- diffusion of the interstitial C along the (131) twin boundary in C54 TiSi2, with a the shortest axis and c the longest: r²SCAN (remark: not checked against measurements) diffusion barrier along [10-1] 2.19 eV, in-plane migration barrier perpendicular to [10-1] 2.33 eV, lowest-direction migration energy relative to bulk 1.22 eV, migration barrier in the easiest direction minus the bulk's, plus the segregation energy -0.07 eV
- surface reaction MoCl5_ads → MoCl4_ads + Cl_ads on Mo(321) with 10.8 × 10¹⁴ cm⁻² of preadsorbed NH, slab cell with a surface area of 1.11 nm²: optB88-vdW//rev-vdW-DF2 (remark: the same calculation in rev-vdW-DF2 missed its lab check on clean surfaces' barriers; the saddle has no imaginary mode on a rigid slab; the layer rearranges into a higher form than its reference, and a lower one may exist) Ea,app (from the gas-phase reactant) -3.38 eV
- interstitial H in amorphous In2O3 (in cells of 150 atoms), number of atoms: 150, sample index: 1: r²SCAN (remark: a learned potential made the glass; not checked against measurements; the RPA puts such levels lower in energy; the trap may ionise in a larger cell) depth of the thermodynamic transition level ε(+1/-1) below the CBM, using the most stable site for each charge -1.04 eV
- Cl replacing Si at the coincidence-site interface joining the (001) face of B20 CoSi to the (0001) face of Ru, solute at the most open Si position (substitutional), 0.96 nm² per solute, 5:15 matched surface cells, 11.6° in-plane twist, 2.5% and -1.4% strain on Ru: r²SCAN (remark: not checked against measurements; an idealized interface, with no sites tried inside the Ru; r2SCAN probably overstates its magnetism; may not be fully relaxed; the host has moments that may be an artifact; the interface was relaxed in a higher electronic state) solute segregation energy, referenced to a substitutional site in bulk CoSi (negative values favour segregation) -1.69 eV
- monoclinic zirconium(IV) oxide, N-N pair (N_{O}–N_{O}), charge +1, spin 1/2, on the O site with 3 Zr at a mean 2.09 Å and the O site with 3 Zr at a mean 2.09 Å, about C1 symmetry, nucleus: N with 1 N at 1.35 Å and 2 Zr at 2.11 to 2.21 Å, part of the defect and with the most spin: PBEsol on HSE06 geometries ¹⁴N isotropic hyperfine coupling constant 13.3 MHz, dipolar hyperfine coupling T of ¹⁴N (A∥ = A_iso + 2T) 24.9 MHz, ¹⁴N quadrupole coupling constant e²qQ/h -3.87 MHz, spin-up minus spin-down electron count in the atom's Voronoi cell 0.513 electrons
- 3C-carborundum (F-43m), Mo-for-Si substitution (Mo_{Si}), 3C polytype, charge +1, spin 1/2, about D2d symmetry, nucleus: Si with 4 C at 1.87 to 1.90 Å, 3.13 Å from the atom with the most spin, mean of 8 alike: r2SCAN on HSE06 geometries (remark: the isotropic part lacks core polarization) ²⁹Si isotropic hf coupling (Axx + Ayy + Azz)/3 -41.6 MHz, ²⁹Si anisotropic HFCC A_aniso (A∥ = A_iso + 2A_aniso) -2.81 MHz
- Ge-Ge bond scission of the Ge model cluster GeH(GeH3)(OH)-GeH3 by H3O⁺-mediated acid hydrolysis in water, microsolvated by 3 additional H2O, c(etchant) = 1 mol/L, direct path without an adduct: ωB97M-V/C-PCM//B3LYP-D4 (remark: this method missed its lab check; probably too high, as the hydronium must stay beside the bond; ωB97M-V's barriers for Ge and SiGe are far above those from measured etch rates) overall free-energy barrier ΔG‡ (25 °C, largest climb from the reactants or any earlier minimum) 188.2 kJ/mol, log10(k_Eyring/s⁻¹) per bond at 25 °C with 1 mol/L etchant -20.2
- Zn monomer on bare TiC(100), unreacted with the surface: RPBE (remark: the same calculation in r2SCAN+rVV10 missed its lab check) energy required to remove the adatom from the surface to vacuum as a free atom 0.04 eV
- a-InGaZnO4 cooled at a rate of 3 × 10¹² K/s, O atom (neighbours Ga at 1.77 Å (which has 3 O), Zn at 1.96 Å (4 O), In at 2.19 Å (5 O); 3.48 Å from the defect) at an O vacancy (charge +2; the missing O was bonded to 1 Ga and 2 Zn; nearest metals Zn at 2.2 Å, Ga at 2.7 Å, Zn at 2.8 Å, Zn at 3.0 Å and Ga at 3.5 Å): r²SCAN (remark: such values missed their lab check; a learned potential made the glass; includes a lasting rearrangement of the glass) ¹⁷O quadrupolar coupling constant C_Q -4.27 MHz, quadrupole asymmetry parameter η 0.46
- α-cristobalite SiO2(101) with a single-silanol density of 4.9 nm⁻², reaction O-AlMeCl* + H2O2 → O-AlCl(OOH)* + CH4 (co-reactant's ligand exchange; following O-H* + AlMe2Cl → O-AlMeCl* + CH4; the grafted Al is bonded to one O and one OH of the surface), A_cell = 1.63 nm²: r2SCAN+rVV10 zero-point energy correction to the activation barrier from the adsorbed state -0.14 eV, vibrational zero-point contribution to the saddle-point energy relative to the reactants at infinite separation -0.07 eV, ZPE(adsorbed pre-reaction complex) − ZPE(separated reactants) 0.07 eV, reaction zero-point energy change ΔZPE (infinitely separated reactants to infinitely separated products) 0.00 eV
- p(2×2) asymmetric-dimer reconstruction of clean Ge(100), surface Ge atom (bonded to 3 Ge, and to C of the adsorbate; 0.4 Å below the adsorbate-free surface's top heavy atom; one of 2 alike) beside intact adsorbed benzene, adsorbed at an areal density of 0.78/nm²: r2SCAN ΔSCF on r2SCAN+rVV10 geometries (remark: a 3p hole stands in for the 3d one) BE(Ge 3d5/2) relative to E_vac of the surface prior to adsorption (single-line experimental calibration) 33.70 eV, Ge 3d5/2 chemical shift referenced to the substrate's own Ge 3d5/2 line -0.10 eV, initial-state contribution to the Ge 3d5/2 core-level shift relative to the substrate peak -0.19 eV, final-state contribution to the Ge 3d5/2 core-level shift relative to the substrate peak 0.09 eV
- elementary step CH3N* → CH3* + N* on the Al/Cu-terminated θ-CuAl2(101) surface: harmonic transition-state theory on r2SCAN+rVV10//rev-vdW-DF2 (remark: the same calculation in rev-vdW-DF2 missed its lab check on barriers) log10 of the forward rate coefficient in s⁻¹ at 200 °C -7.5, log10 of the forward rate coefficient in s⁻¹ at 300 °C -3.8, log10 of the forward rate coefficient in s⁻¹ at 400 °C -1.2
- CH3O adsorbed on Cl-precovered Ru(0001) with 5.9 Cl atoms per nm², slab cell with a surface area of 1.02 nm²: RPBE//rev-vdW-DF2 (remark: the same calculation in rev-vdW-DF2 missed its lab check on clean surfaces) formation energy taking CH4(g), H2O(g) and H2(g) as reference states 1.66 eV, E_ads − E_ads(clean surface), positive if weaker 0.48 eV
- α-Al2O3 (R-3c), Se on O's site, charge +1, spin 1/2, about C2 symmetry, nucleus: O with 4 Al at 1.83 to 2.11 Å, 2.77 Å from the atom with the most spin, mean of 2 alike: PBEsol on HSE06 geometries (remark: this charge is never the stable one) ¹⁷O hyperfine coupling (Axx + Ayy + Azz)/3 -4.95 MHz, uniaxial hyperfine constant b of the oxygen-17 nucleus (A∥ = a + 2b) -2.92 MHz, electric quadrupole interaction constant eQV_zz/h of O-17 2.28 MHz, spin-up minus spin-down electron count in the atom's Voronoi cell 0.017 electrons
- oxygen vacancy in amorphous In–Ga–Zn–O (In:Ga:Zn = 10:1:1), electron chemical potential at the CBM, ½O2 as the reservoir: HISS (remark: a learned potential made the glass; not checked against measurements; some of its traps are shallow in r2SCAN, and may ionise in a larger cell) standard deviation of the site-dependent formation energy for the charge state q = 0 0.43 eV
- gallium mononitride, As-vacancy pair (As_{N}–V_{Ga}), charge -3, atom: N with 3 Ga at 1.84 to 1.86 Å, 2.2 Å from the defect: r²SCAN net Bader charge on N in the ground state -1.60 e, Δq_Bader(N) relative to the pristine bulk 0.01 e